First-principles data

Compound, Space group, Case, Theory, Remark, Quadrupole coupling eQVzz/h of ²⁵Mg [MHz], Net spin on the atom (in its Voronoi cell) [electrons]
MgO, Fm-3m, "interstitial H, charge 0, spin 1/2, about Td symmetry, nucleus: Mg with 6 O at 2.06 to 2.11 Å, 3.51 Å from the atom with the most spin, mean of 12 alike", r2SCAN on HSE06 geometries, this charge is never the stable one, -2.41, 0.002